Computed values

[optB88-vdW] WTi₄ in R-3m: mean atomic volume = 16.6 Å3/atom